First-principles data

Crystal, Functional, Mg height above the topmost atoms of the clean surface [angstrom], Shift of Mg from its lattice site [angstrom], d_min(Mg–Si) [angstrom], d_min(Mg–Mo) [angstrom], Bader effective charge of Mg [e], Maximum host-atom displacement [angstrom]
Mg on one Si site 0.6 Å below the Si-terminated hexagonal MoSi2(10-11) surface, rev-vdW-DF2, -0.04, 0.53, 2.71, 2.84, 1.37, 0.11